At the HSE06 on r2SCAN geometries level, an O atom (bonded to 2 In and 2 Ga; 3.64 Å from the defect) at an O vacancy (charge +2; the missing O was bonded to 2 In and 1 Ga; nearest metals In at 2.2 Å, Ga at 2.3 Å, In at 2.6 Å, In at 3.0 Å and Ga at 3.4 Å) in amorphous 3:2:1 indium-gallium-zinc oxide (remark: such values missed their lab check; a learned potential made the glass) shows an electric quadrupole coupling constant C_Q of the O-17 nucleus of 3.12 MHz. At the PBE0-D3(BJ)/SMD//B3LYP-D4 level, the Ge(GeH3)(SiH3)(OH)-GeH3/H2O etch reaction (SiGe cluster model, Ge-Ge bond breaking, aqueous) (microsolvated by 3 additional waters, in pure water, direct adduct-free channel) (remark: this method missed its lab check) shows a G(reactant complex) − G(separated reactants) at 25 °C of 11.1 kJ/mol, a Gibbs energy of the transition state relative to the separated reactants (Ge-O forms, Ge-Ge breaks and H transfer, 25 °C) of 143.1 kJ/mol and a relative free energy of the product complex (PC) at 25 °C, with the sum of the isolated reactants set to zero of 27.5 kJ/mol. According to RPBE on rescaled r2SCAN geometries, decohesion at a (0001) layer of magnesium atoms substituting for ruthenium in Ru in P6_3/mmc (Mg areal density 3.95 nm⁻², i.e. 1 per 4 in-plane primitive cells, uncharged cell, interlayer spacing 2.13 Å at the cut) (remark: the same calculation in r2SCAN missed its lab check) has an E_seg per Mg atom (bulk → relaxed cleavage surface, negative values weaken cohesion) of -1.38 eV and a relative shift of the relaxed separation work from the pure-crystal value of -17.6 %. At the r2SCAN+rVV10//PBE0-D3(BJ) level, the gas-phase reaction SiF(CH3)3 → SiF(CH2)(CH3) + CH4 (remark: the same calculation in ωB97M-V missed its lab check on main-group barriers) shows an activation enthalpy at 298 K (one step) of 349.9 kJ/mol. At the ωB97M-V//ωB97X-D3(BJ) level, the process XeF4(g) + e⁻ → XeF3(g) + F⁺(g) + 2e⁻ (remark: not checked against measurements) shows a thermochemical onset at 0 K of 19.58 eV. At the RPBE//r2SCAN+rVV10 level, the reaction In(CH3)3(g) → In(CH3)2* + CH3* (dissociative adsorption) at two atoms of one trimer (bare As and bare As) on clean GaAs (111)B substrate with the (2×2) surface structure (in-plane supercell area 1.66 nm²) (remark: r2SCAN+rVV10 missed its lab check on barriers) shows an activation barrier relative to the adsorbed state of 1.43 eV, a transition state energy with respect to the isolated reactants of 1.70 eV and an energetic span δE, max(Ej − Ei) with state j after state i of 1.70 eV. At the HSE06 level, interstitial H next to interstitial H in alpha-quartz GeO2 in P3121 (in its lowest form at each charge) (remark: the pair may not be bound; not checked against measurements) shows a thermodynamic transition level ε(+2/0) relative to the valence band maximum at a hydrostatic volumetric strain of -1.5% of 3.572 eV, a thermodynamic transition level ε(+2/0) relative to the valence band maximum at a hydrostatic volumetric strain of +1.5% of 3.509 eV, a CTL (+2/0) referenced to the valence band edge, -2% in-plane biaxial strain on (001) of 3.630 eV, a CTL (+2/0) referenced to the valence band edge, +2% in-plane biaxial strain on (001) of 3.448 eV, a Fermi level above EV at which the stable charge state changes between +2 and 0, for the lowest-energy defect orientation at -1% strain under uniaxial stress along [100] of 3.567 eV and a Fermi level above EV at which the stable charge state changes between +2 and 0, for the lowest-energy defect orientation at +1% strain under uniaxial stress along [100] of 3.526 eV. According to CCSD(T)//ωB97X-D3(BJ), the gas-phase ion-pair formation e⁻ + SnI2 → SnI⁺ + I⁻ + e⁻ (remark: not checked against measurements) has a thermochemical onset at 0 K of 6.60 eV.